First-principles data

1. La2RhPt3Si4 (space group P-4m2, no. 115): TPSS (remark: doubtful: the average over energy may be far from the value at the Fermi level itself, and can even change the other way) D(E) averaged from about 0.4 eV below to about 0.4 eV above EF 0.523 states/eV per atom
2. KNa2 (space group P6_3/mmc, no. 194), neutral antisite Na on the K sublattice (NaK), supercell of 36 atoms: mTASK D(E) averaged from about 0.4 eV below to about 0.4 eV above EF 0.477 states/eV per atom
3. CaPdIn5 (space group P4/mmm, no. 123): HSE D(E) averaged from about 0.4 eV below to about 0.4 eV above EF 0.300 states/eV per atom
4. Ti2IrCo2PtAl2 (space group P-4m2, no. 115): r²SCAN D(E) averaged from about 0.4 eV below to about 0.4 eV above EF 0.298 states/eV per atom, spin polarization around the Fermi energy 94.62 %, maximum local spin moment 1.528 μB
5. CaV4O10 (space group Pm, no. 6), Zr replacing vanadium (Zr_{V}) (site 1 of 4), 1 in every 8 substituted: GGA-PBEsol D(E) averaged from about 0.4 eV below to about 0.4 eV above EF 0.242 states/eV per atom, spin polarization around the Fermi energy 9.91 %, net μ_spin per cell 0.535 μB, maximum local spin moment 0.361 μB
6. Ga2SnBi2 (space group I4/mmm, no. 139): HSE D(E) averaged from about 0.4 eV below to about 0.4 eV above EF 0.480 states/eV per atom
7. HfZn8 (space group I4/mmm), neutral Zn vacancy (next to 2 Hf and 10 Zn), 27-atom cell: SOGGA D(E) averaged from about 0.4 eV below to about 0.4 eV above EF 0.350 states/eV per atom
8. CrPd9Ag2 (space group P4/mmm, no. 123): BEEF-vdW (remark: not the ground state) D(E) averaged from about 0.4 eV below to about 0.4 eV above EF 1.099 states/eV per atom, spin polarization around the Fermi energy 24.15 %, maximum local spin moment 2.849 μB
9. Nb4C2SiSn (space group P-6m2), neutral Si-on-Sn antisite, 32-atom cell: r²SCAN D(E) averaged from about 0.4 eV below to about 0.4 eV above EF 0.447 states/eV per atom
10. MnRuFeGa (space group R3m, no. 160): r²SCAN D(E) averaged from about 0.4 eV below to about 0.4 eV above EF 0.784 states/eV per atom, maximum local spin moment 3.257 μB
11. Hf2Nb4CN5 (space group P3m1, no. 156), neutral Hf-site vacancy (VHf) (next to 3 C and 3 N), supercell of 48 atoms: r²SCAN D(E) averaged from about 0.4 eV below to about 0.4 eV above EF 0.289 states/eV per atom
12. Nb2W2S3Se5 (space group Pm, no. 6), neutral antisite S on the Se sublattice (SSe) (site 5 of 5), supercell of 24 atoms: MS-PBEl D(E) averaged from about 0.4 eV below to about 0.4 eV above EF 0.416 states/eV per atom
13. La2Ir3RhSi4 (space group P-4m2), neutral Ir-on-Rh antisite, 40-atom cell: GGA-PBEsol D(E) averaged from about 0.4 eV below to about 0.4 eV above EF 0.420 states/eV per atom
14. Hf6CoGa2 (space group P-62m, no. 189), Mo replacing Hf (MoHf) (13-fold site), 8.33% Mo substitution: HSE D(E) averaged from about 0.4 eV below to about 0.4 eV above EF 0.621 states/eV per atom
15. Ti2HfCN2 (space group P-3m1, no. 164), Zr replacing Hf (ZrHf), 25% Zr substitution: DFT-LDA D(E) averaged from about 0.4 eV below to about 0.4 eV above EF 0.340 states/eV per atom
16. HfCo4As2 (space group P4_2/mnm, no. 136): HISS D(E) averaged from about 0.4 eV below to about 0.4 eV above EF 0.174 states/eV per atom, spin polarization around the Fermi energy 4.83 %, maximum local spin moment 1.769 μB
17. Hf5NbAl2C4 (space group P3m1, no. 156), neutral native C interstitial (C_{i}), supercell of 36 atoms: GGA-PBEsol D(E) averaged from about 0.4 eV below to about 0.4 eV above EF 0.284 states/eV per atom
18. Ir3Rh5Co8 (space group P3m1, no. 156), Fe replacing Co (FeCo) (site 8 of 8), 12.5% Fe substitution: vdW-DF-C09 D(E) averaged from about 0.4 eV below to about 0.4 eV above EF 1.254 states/eV per atom, spin polarization around the Fermi energy -17.05 %, net μ_spin per cell 15.14 μB, maximum local spin moment 2.590 μB
19. Ag2Te2S (space group C2/m, no. 12): r²SCAN D(E) averaged from about 0.4 eV below to about 0.4 eV above EF 0.387 states/eV per atom
20. Nb2Mo2S7Se (space group P3m1, no. 156), As replacing S (AsS) (site 1 of 7), 1 in every 21 substituted: rev-vdW-DF2 D(E) averaged from about 0.4 eV below to about 0.4 eV above EF 0.409 states/eV per atom
21. In3Au3PdSn2 (space group P3m1, no. 156), neutral In-site vacancy (VIn) (4-fold site), supercell of 36 atoms: HSE D(E) averaged from about 0.4 eV below to about 0.4 eV above EF 0.321 states/eV per atom
22. RuRhPt2Al4 (space group P4mm): GGA-PBEsol D(E) averaged from about 0.4 eV below to about 0.4 eV above EF 0.288 states/eV per atom
23. TiNbW2N4 (space group Pmm2, no. 25), neutral W-site vacancy (VW) (site 1 of 2), supercell of 32 atoms: MS-PBEl D(E) averaged from about 0.4 eV below to about 0.4 eV above EF 0.298 states/eV per atom
24. Sr2Ca2Pt2Pd (space group R3m, no. 160): DFT-LDA D(E) averaged from about 0.4 eV below to about 0.4 eV above EF 0.327 states/eV per atom